Simulation summary

| crystal | symmetry | system | method | remark | result |
|---|---|---|---|---|---|
| CsKInBi | R3m | - | r²SCAN | - | elastic Debye temperature 96.70 K |
| C10H10O4Te2 | P-1 | at 0.5 GPa | r2SCAN+D3(BJ) | - | volume 10.8 Å³/atom |
| W2VSe6 | C2/m | - | r2SCAN+rVV10 | doubtful: it includes the strain energy of another functional's geometry | energy of formation -0.58 eV/atom |
| YScSi | I4/mmm | - | PET-OMat-S (machine-learned potential) | - | bulk modulus 70 GPa |
| La3NbO7 | Cmcm | +0.8% strain applied along the [010] axis | r²SCAN | - | energy relative to the unstrained cell 0.310 meV/atom; uniaxial stress, positive in tension 1.101 GPa |
| Pb3CdSe4 | I4/mmm | ordered variant in I4mm | HSE | doubtful: it includes the strain energy of another functional's geometry | energy of formation -0.58 eV/atom |
| InGa6As7 | R3m | - | evGW0@r2SCAN | - | theoretical smallest direct gap 1.168 eV |
| ThCr2Si2-type NpCo2Si2 | - | - | GGA-PBEsol | not the ground state | volume 14.1 Å³/atom |
| MnFeZn4 | Immm | - | PBEsol+DMFT | - | theoretical band gap 0.00 eV |
| Au3Cu3Ga2 | Pmmm | - | r²SCAN | - | density of states within about 0.2 eV of the Fermi level 0.272 states/eV per atom; shear modulus (Hill average) 19.80 GPa; Young's modulus (Hill average) 56.77 GPa; Poisson's ratio (Hill average) 0.434; longitudinal speed of sound in a polycrystal 3.611 km/s; transverse speed of sound in a polycrystal 1.233 km/s |
| ordered Rb0.5Na0.5CuH2 | F-43m | - | GGA-PBEsol | - | mean electron mass 0.50 m_e |
| CdAl2HfO6 | P-6m2 | - | GGA-PBEsol | - | volume 12.2 Å³/atom |